Computed values

Calculations on RbBaAlF6 (P-31c, no. 163) with r²SCAN shifted to the HSE06 gap yield a real part of the refractive index at 589 nm with the electric field perpendicular to c of 1.46 and a RI at 589 nm (along c) of 1.45. Calculations on Sr3Pd2Si4 (C2/m, no. 12) with r2SCAN yield a nearest-neighbour Pd–Si distance of 2.37 Å, a minimum Si–Si interatomic distance of 2.38 Å and a nearest-neighbour Sr–Si distance of 3.30 Å. With r2SCAN, we obtain for La8Ge5As (I-4, no. 82) a centroid of the occupied Ge 4p PDOS (EF = 0) of -1.63 eV, a 4s orbital population per As atom (occupied states) of 1.5, a centroid of the occupied As 4s PDOS (EF = 0) of -10.66 eV, a 4p orbital population per As atom (occupied states) of 3.8 and a centroid of the occupied As 4p PDOS (EF = 0) of -2.78 eV. Calculations on MgTi2Ni3 (P4/mmm, no. 123) with r2SCAN yield a C11 of 173 GPa, a C12 of 108 GPa, a C13 of 85.1 GPa, a C33 of 181 GPa, a C44 of 57.4 GPa and a C66 of 68.8 GPa. With HSE06, we obtain for Li2InCrO4 (I-4m2, no. 119) a calculated smallest valence-to-conduction band separation at the same k-point of 4.32 eV. Calculations on BaGeOF4 (Pbcm, no. 57) with r2SCAN yield a bulk modulus of 70 GPa. With r²SCAN+rVV10, we obtain for Rb2VTe2S (P-1, no. 2) a me* (10° from [10−1]) of 1.5 m_e, an electron effective mass at 6° from the b axis of 3.2 m_e and a me* (23° from [1−11]) of 20 m_e. Calculations on Sb4Se3 (R-3m, no. 166) with r²SCAN+rVV10 yield a modulus of elasticity in shear of 20.9 GPa, a Young's modulus of 52.5 GPa, a Poisson ratio (ν) of 0.25, a density ρ of 6.04 g/cc, a bulk modulus of elasticity of 30.5 GPa and a universal elastic anisotropy index of 2.2. With r2SCAN, we obtain for IrGa2Al6 (P-62m) a cell volume per atom of 16.4 Å3/atom. Calculations on C13H10BrNO (P-1) with r²SCAN+rVV10 yield a B/G ratio of 1.79, a longitudinal sound velocity of 3.64 km/s, a sound velocity vT (shear mode) of 2.06 km/s, a mean sound velocity vm of 2.29 km/s, a characteristic Debye temperature Θ of 316 K and a lower limit of lattice thermal conductivity of 0.93 W/m-K. With r²SCAN+rVV10, we obtain for (O2)RuF5 (Immm, no. 71) a max. atomic-sphere spin moment ms of 1.63 μ_B. Calculations on ZrPdCu2 (Pmmn, no. 59) with r2SCAN yield a CIELAB lightness L* of 77, a CIELAB a* of 0.00, a b* coordinate in CIELAB colour space of 0.00 and a CIE 1976 a,b chroma of 1. Calculations on Cu2RhGe (Fmmm, no. 69) with r2SCAN yield a Drude plasma frequency of 4.66 eV, a r.m.s. Fermi speed of 4.47 ×10⁵ m/s, a ρ·λ of 11.7 ×10⁻¹⁶ Ω m², a smallest intraband plasma frequency of 3.59 eV, a max. plasma freq. of 5.40 eV and a resistivity scaling figure of merit ρλ for the best axis of 8.77 ×10⁻¹⁶ Ω m². With r2SCAN, we obtain for Ti6Rh5Ge (Immm, no. 71) a net magnetic moment μ of 0.00 μ_B/atom. Calculations on C8H18MnN16O6 (P-1, no. 2) with r²SCAN+rVV10 yield a band gap pressure coefficient of -186 meV/GPa, a calculated bandgap volume deformation potential αV of 3.57 eV, a calculated slope of the minimum direct gap vs. ln(V/V0) of 3.37 eV, a slope of ln(magnetic moment) vs. ln(volume) of -0.01 and a bulk modulus of elasticity of 19.2 GPa. With r2SCAN, we obtain for Ba2AuGe3 (P-6m2) an average volume of barium atoms by Bader partitioning of 28.4 Å^3, an average volume of gold atoms by Bader partitioning of 30.0 Å^3 and an average volume of germanium atoms by Bader partitioning of 27.9 Å^3.